Computed values

amorphous ternary oxide containing indium and zinc in a mole ratio of 1 to 5, Zn atom (with a share of the trapped electrons; neighbours O at 1.99, 2.02 and 2.05 Å; nearest metal In at 2.74 Å; 3.77 Å from the defect) at interstitial H (charge -1; as a hydroxyl; nearest metals Zn at 2.4 Å, Zn at 2.5 Å, Zn at 2.7 Å, Zn at 2.8 Å and In at 2.8 Å); HSE06 on r²SCAN geometries (remark: such values missed their lab check; a learned potential made the glass; it may ionize in a larger cell; metals trap two of the electrons, and in HSE06 such forms are almost never as stable as charge +1; includes a lasting rearrangement of the glass); ⁶⁷Zn quadrupolar coupling constant C_Q 14.0 MHz; EFG asymmetry parameter η 0.09